Calculated properties

cubic RuAl (Pm-3m), (6 -1 1)-oriented surface, unreconstructed, vicinal to Al-ended (100), lowest-energy edge termination in PBEsol at midway chemical potentials, whose least coordinated atom is Al with 6 neighbours, stoichiometric by r2SCAN+rVV10 on rescaled PBEsol geometries (remark: not checked against measurements) → surface energy (chemical potentials midway between the pure elements' limits) 1.91 J/m²
the reaction SiCl3N(CH3)2* → SiCl2N(CH3)2* + Cl* on Co/Si-terminated CoSi2(110) by rev-vdW-DF2 (remark: not checked against measurements) → reaction energy (each species adsorbed separately) -1.01 eV
*Ti(CH3)Cl → *Ti(CH3) + *Cl on the N/Ti-terminated TiN(100) facet by r2SCAN+rVV10//rev-vdW-DF2 (remark: this method puts whole depositions too far uphill) → reaction energy (each species adsorbed separately) 1.52 eV
*CH3C(CH)NH2 → *CH3C(CH)NH + *H on the Al/Ni-terminated NiAl(110) facet by harmonic transition-state theory on optB88-vdW//rev-vdW-DF2 (remark: the same calculation in rev-vdW-DF2 missed its lab check on barriers) → log10 of the forward rate constant in s⁻¹ (200 °C) 9.2, log10 of the forward rate constant in s⁻¹ (300 °C) 10.0, log10 of the forward rate constant in s⁻¹ (400 °C) 10.6, log10 of the backward rate constant in s⁻¹ (300 °C, per site at unit coverages) 4.6
the gas-phase dissociative ionization e⁻ + Fe(CO)3(N2) → Fe(CO)3 + N2⁺ + 2 e⁻ by r2SCAN-D4//ωB97X-D3(BJ) (remark: not checked against measurements) → thermochemical threshold energy at 0 K 16.43 eV
gas-phase dissociation ZrCpH3⁺ (rearranged) → ZrCpH2⁺ + H by ωB97M-V//ωB97X-D3(BJ) (remark: not checked against measurements) → dissociation energy at 0 K 2.14 eV
gas-phase dissociation GeMeBr3 → GeBr3 + CH3 by CCSD(T)//ωB97X-D3(BJ) (remark: not checked against measurements) → bond dissociation energy at 0 K 3.25 eV
two-atom system of uncharged B and Sr in free space, lowest-energy state found, with respect to the isolated atoms by scalar-relativistic r2SCAN (remark: not checked against measurements) → interaction energy (0.125 Å apart) 8973.9 eV, interaction energy (0.15 Å apart) 6476.3 eV, interaction energy (0.2 Å apart) 3746.2 eV, interaction energy (0.25 Å apart) 2418.4 eV, interaction energy (0.3 Å apart) 1663.9 eV, interaction energy (0.35 Å apart) 1163.2 eV
tetragonal CuAl2 (I4/mcm), substitutional Ta on the Al site (TaAl) by DFT-r2SCAN (remark: not checked against measurements) → solution energy (against bulk Ta and bulk Al) 0.38 eV
B-substituted wurtzite AlN (4.17% cation-site substitution), (0001) film, 0% biaxial strain, one Al46B2N48 SQS, single-domain by r2SCAN+rVV10 → clamped-ion piezoelectric constant e33 -0.44 C/m², internal-strain part of the piezoelectric constant e33 1.91 C/m², clamped-ion elastic constant C33 485 GPa
hexagonal InN (P63mc), (0001) I1 intrinsic stacking fault by PBEsol on r2SCAN geometries (remark: not checked against measurements) → fault energy 34.4 mJ/m²
vapor-phase SiF2 insertion into a bond of SiHCl3 producing SiHF2SiCl3 by ωB97X-D3(BJ) → Si-H distance (broken bond, in the product) 3.23 Å, Si-H Mayer bond order (broken bond, in the product) 0.00, Si-Si distance (new bond in the product) 2.32 Å, Si-Si Mayer bond order (new bond in the product) 0.89, Si-H distance (new bond in the product) 1.48 Å, Si-H Mayer bond order (new bond in the product) 0.94
gas-phase reaction CH3CH(CH3)NCHCHO → CH3CHNCHCHO + CH3 by ωB97M-V//PBE0-D3(BJ) → reaction enthalpy at 298 K 291.2 kJ/mol
amorphous InGaZnO4, O atom (bonded to 1 In, 1 Ga and 1 Zn; to 2 In, 1 Ga and 1 Zn without the defect; 3.32 Å from the defect) at interstitial H (charge -1; as a hydroxyl; nearest metals Zn at 2.4 Å, Ga at 2.5 Å, Ga at 2.5 Å, In at 2.7 Å and Zn at 3.2 Å) by LAK on r2SCAN geometries (remark: such values missed their lab check; a learned potential made the glass; metals trap two of the electrons, and in HSE06 such forms are almost never as stable as charge +1; includes a lasting rearrangement of the glass) → quadrupole coupling C_Q of ¹⁷O 5.30 MHz
fluorine incorporated in place of oxygen in an amorphous In-Ga-O network (In-to-Ga ratio of 3 to 1), at an O site with original In–O bond lengths of 2.15, 2.16, 2.17 and 2.21 Å by HISS (remark: a learned potential made the glass; not checked against measurements; one site in one model; in a larger cell the conduction band may take its electrons) → transition level below conduction band (+1/-1) -0.49 eV
an interstitial O2 molecule in amorphous In-Ga-Zn oxide (In:Ga:Zn = 1:4:1), at a site beside a void where it rests at charge 0 as a triplet O2 molecule, with O bonded to no metal, and O bonded to no metal, Fermi level at the conduction band minimum, against O2 gas by HSE06 (relaxed in HSE06) (remark: a learned potential made the glass; not checked against measurements, and a related check on crystals missed; without dispersion; one site in one model) → formation energy (charge 0) 1.36 eV, formation energy (charge -1) 0.62 eV, formation energy (charge -2) -0.11 eV
CH3OH(ads) → CH3O(ads) + H(ads) on Rh(111) at a CO precoverage of 9.9 nm⁻², lateral cell area: 1.01 nm² by r2SCAN+rVV10//rev-vdW-DF2 (remark: the same calculation in rev-vdW-DF2 missed its lab check on clean surfaces' barriers; the barrier may be too high, as the path starts above the reactants' lowest state; the slab's lower magnetic state isn't used) → activation barrier from the adsorbed reactant 1.43 eV, reverse activation barrier from the separately adsorbed products 1.09 eV, energy of the transition state relative to the gas-phase reactant 0.44 eV, energy of the transition state less that on the clean surface, both relative to the gas 0.41 eV
m-ZrO2, oxygen divacancy (VO–VO), charge +1, spin 1/2, on the O site with 4 Zr at a mean 2.21 Å and the O site with 3 Zr at a mean 2.09 Å, about C1 symmetry, nucleus: Zr with 5 O at 2.03 to 2.23 Å, 3.47 Å from the atom with the most spin by DFT-HSE06 (remark: hardly checked against measurements for such a metal; the orbital term is left out, and may be large; the isotropic part lacks core polarization) → axial ⁹¹Zr hyperfine coupling b (A∥ = a + 2b) -10.6 MHz
methylated amorphous SiO2 (a model of SiOCH), with 2.8 Si-CH3 and 1.4 OH per nm², reaction OH* + BuPO3H2 → O2P(OH)Bu* + H2O (BuPO3H2 = butylphosphonic acid), 1.45 nm² cell, gas at 10 Pa by transition-state theory on ωB97M-V//r2SCAN+rVV10 (remark: not checked against measurements; one patch of a glass that a learned potential made; the slab may have a lower form) → Arrhenius activation energy of desorption of the gaseous product (250 °C) 0.39 eV, log10 of the rate constant of desorption of the gaseous product in s⁻¹ (250 °C) 11.5
lone iron adatom on suspended monolayer 1H-WS2 with one W and three of its coordinating S atoms missing, cut from the upper surface, landing site when arriving from above by r2SCAN+rVV10 → Bader charge of Fe 0.68 e, Hirshfeld moment of Fe 2.70 μB, net spin moment 2 μB, shortest Fe-S distance 2.22 Å, shortest Fe-W distance 3.01 Å
the gas-phase dissociative ionization e⁻ + P(OEt)3 → P(OEt)2⁺ + OEt + 2 e⁻ by ωB97M-V//ωB97X-D3(BJ) (remark: not checked against measurements; a structure keeps a stray imaginary mode) → thermochemical threshold energy at 0 K 10.07 eV
the gas-phase dissociative electron attachment e⁻ + CoHCl2 → CoHCl⁻ + Cl by r2SCAN-D4//ωB97X-D3(BJ) (remark: not checked against measurements) → thermochemical threshold energy at 0 K 1.07 eV
amorphous multicomponent oxide with In, Ga and Zn cations in a mole ratio of 2:1:1, O atom (bonded to 2 In and 1 Ga; 3.74 Å from the defect) at interstitial H (charge -1; as H on metal; nearest metals Ga at 1.8 Å, In at 2.0 Å, Zn at 2.5 Å, In at 3.1 Å and Ga at 3.2 Å) by DFT-r2SCAN (remark: not checked against measurements; a learned potential made the glass; usually not the lowest form at this charge; without the cell's charged background, about 0.2 eV higher per unit of positive charge; with the core hole its sign may differ) → initial-state O 1s binding-energy shift (relative to its element's mean in the defect-free film) 0.01 eV, initial-state O 1s binding-energy shift (relative to the same atom without the defect) 0.25 eV
orthorhombic HfO2 (Pca21), O monovacancy (VO), charge -1, spin 1/2, on the O site with 4 Hf at a mean 2.18 Å, about C1 symmetry, nucleus: Hf with 6 O at 2.10 to 2.22 Å, 3.31 Å from the atom with the most spin by DFT-HSE06 (remark: hardly checked against measurements for such a metal; the electron may be partly the host's own; the orbital term is left out, and may be large; the isotropic part lacks core polarization) → isotropic ¹⁷⁷Hf hyperfine coupling a -20.5 MHz, axial ¹⁷⁷Hf hyperfine coupling b (A∥ = a + 2b) 5.31 MHz
gaseous ZrHF⁻, doublet, anion of: fluorohydridozirconium by B2GP-PLYP-D3(BJ)//ωB97X-D3(BJ) (remark: spin-contaminated) → electronic energy of the quartet relative to the doublet 0.28 eV
P42/mnm phase of SnO2 in which antimony substitutes for 2.08% of the tin atoms (5.7×10²⁰ dopants per cm³), periodically doped with neutral impurities, r2SCAN cell parameters from before doping, excluding SOC by LAK on r2SCAN geometries (remark: not checked against measurements) → Fermi level above the conduction band edge (undoped host with as many electrons in jellium) 0.862 eV
amorphous Si3N4 with 4.3×10¹⁴ cm⁻² NH2 and 4.3×10¹⁴ cm⁻² NH, reaction N-[C2H6ClSi]* + Ru(EtCp)2 → N-Ru(EtCp)* + [C2H6ClSi]EtCp (Ru(EtCp)2 = bis(ethylcyclopentadienyl)ruthenium) at a full inhibitor layer of dichlorodimethylsilane (bound by SiMe2Cl2 + H* → SiC2H6Cl* + HCl; 2.6 per nm²), 1.16 nm² surface unit cell, gas-phase pressure of 10 Pa by transition-state theory on rev-vdW-DF2//r2SCAN+rVV10 (remark: not checked against measurements; from a constrained structure, not a true saddle; its edge-sharing tetrahedra may be unusually reactive; one patch of a glass that a learned potential made; the final products' energy is unknown; the slab has a lower form; with estimated vibrations) → log10 of the net rate per site in s⁻¹, ignoring competing reactions (150 °C) -66.2, log10 of the net rate per site in s⁻¹, ignoring competing reactions (250 °C) -53.8, log10 of the net rate per site in s⁻¹, ignoring competing reactions (350 °C) -45.4
the aqueous reaction HBr + GaCl2(SbH2)(H2O) → GaBrCl2(H2O) + SbH3, undissociated molecules at 1 mol/L in pure water, no explicit solvent by ωB97M-V/SMD//B3LYP-D4 (remark: checked against only a few measurements) → Gibbs energy of reaction at 25 °C -54.7 kJ/mol, electronic energy of reaction -52.7 kJ/mol
near-interface C dangling bond (top-layer C_Si, three C–C back bonds) in model 4 of polar-face 4H-SiC/SiO2, 0.9 Å into the 4H-SiC from interface 1, the Si face, (0001), of 4H-SiC against SiO2, total charge -1, reaction: C-H + H in a bond of the channel → bare C + H2 by r2SCAN + transition-state theory with a kT/h prefactor (remark: one path at one site in one model; the bonds that change differ from those named; the same calculation in HSE06 missed its lab check) → log10 of the zero-point-corrected forward rate per second (at 125 °C) -5.3, log10 of the zero-point-corrected forward rate per second (at 400 °C) 2.4, log10 of the zero-point-corrected reverse rate per second (at 125 °C) 6.9, log10 of the zero-point-corrected reverse rate per second (at 400 °C) 9.6
Cu(111) with 4.6 Br per nm² on its terrace, etch step *CuBr + *Br → CuBr2(g) (the Cu is an adatom, and takes Br from the terrace), 0.88 nm² cell by r2SCAN+rVV10 (remark: the saddle may be that of another motion) → zero-point correction to the activation barrier -0.01 eV
SiH4 adsorbed on chlorinated α-Al2O3(0001), with 5.1 terminal Cl and 5.1 bridging OH per nm², adsorbed without dissociation, 0.73/nm² by r2SCAN+rVV10 → net Bader charge on the adsorbate 0.02 e, vacuum level shift on adsorption -0.19 eV
porous low-k organosilicate glass (SiCOH) with two methyl groups per three Si atoms (simulated as Si27C18O45H54), reaction Si-CH3 + H2O → Si-OH + CH4 of one molecule with one Si-CH3 bond, one bond chosen as representative, 1.84 Å long, coordination 3 O + 1 C at the attacked Si and 3 H + 1 Si at the leaving C, angles to the bond at that C 111°, 111°, 112° by PBE0-D3(BJ) on r2SCAN+rVV10 geometries (remark: not checked against measurements; the glass is a bond-switching model) → energy of the molecule beside the bond before it reacts (relative to the free gas and the empty glass) -0.13 eV